We ran r2SCAN on VNi3Rh (space group Cm) and found that its ρλ product along the least favorable axis is 13.1 ×10⁻¹⁶ Ω m² and its transport spin polarization is 25 %.
We ran r2SCAN on Mg3Au4Ga7 (space group C2/m) and found that its ρλ product along the least favorable axis is 21.5 ×10⁻¹⁶ Ω m².
We ran r2SCAN on Ag3Au (space group I4/mmm) and found that its ρλ product along the least favorable axis is 9.83 ×10⁻¹⁶ Ω m².
We ran r2SCAN on Sc2CoGaC (space group P4/mmm) and found that its ρλ product along the least favorable axis is 23.4 ×10⁻¹⁶ Ω m².